| Crystal | Space group | Case | Method | Result |
|---|---|---|---|---|
| triclinic C9H5N | P-1 | P = 1.5 GPa | r2SCAN+D3(BJ) | lowest ω_opt(Γ) (< 0 if imaginary) 37.92 1/cm |
| tetragonal HgSnN2 | I-42d | - | MACE-MPA-0 (machine-learned potential) | lowest ω_opt(Γ) (< 0 if imaginary) 50.83 1/cm |
| orthorhombic Ca2MgCo2 | Immm | - | PET-OMat-S (machine-learned potential) | lowest ω_opt(Γ) (< 0 if imaginary) 111.0 1/cm |
| orthorhombic NaNbS3 | Amm2 | - | PET-OMAD-S (machine-learned potential) | lowest ω_opt(Γ) (< 0 if imaginary) -50.18 1/cm |
| tetragonal BaLa2SnO6 | P4/mmm | - | SevenNet-0 (machine-learned potential) | lowest ω_opt(Γ) (< 0 if imaginary) -197.9 1/cm |
| rhombohedral Cs3K3Sb2 | R-3m | - | MACE-MPA-0 (machine-learned potential) | lowest ω_opt(Γ) (< 0 if imaginary) -39.16 1/cm |
| orthorhombic IrRu5 | Cmmm | - | SevenNet-0 (machine-learned potential) | lowest ω_opt(Γ) (< 0 if imaginary) -114.9 1/cm |
| tetragonal MoIrRh3Ni3 | P-4m2 | - | MACE-MPA-0 (machine-learned potential) | lowest ω_opt(Γ) (< 0 if imaginary) 99.01 1/cm |
| tetragonal Sc3Cd2In | P4/mmm | - | r2SCAN | lowest ω_opt(Γ) (< 0 if imaginary) 83.28 1/cm |
| tetragonal Ba6MgAu | I4/mmm | - | HSE06 | lowest ω_opt(Γ) (< 0 if imaginary) 25.77 1/cm |
| Mo4SiGe | Pmc21 | - | PBEsol | lowest ω_opt(Γ) (< 0 if imaginary) 70.22 1/cm |
| tetragonal Sn2HgSeTe2 | I4/mmm | - | SevenNet-l3i5 (machine-learned potential) | lowest ω_opt(Γ) (< 0 if imaginary) -33.37 1/cm |
| Sc2GeO5 | C2/c | -1% uniaxial strain along [010] | PBEsol | lowest ω_opt(Γ) (< 0 if imaginary) 90.96 1/cm; average electronic part of the relative permittivity 3.992; direction-averaged n(0) 1.998 |
| rhombohedral LiSc4Ru2 | R-3m | - | HISS | lowest ω_opt(Γ) (< 0 if imaginary) 95.77 1/cm |
| monoclinic C4H6S | C2/c | - | rVV10 | lowest ω_opt(Γ) (< 0 if imaginary) 12.46 1/cm |
| tetragonal SnZn4Se5 | I4/mmm | - | PET-OMat-S (machine-learned potential) | lowest ω_opt(Γ) (< 0 if imaginary) -83.83 1/cm |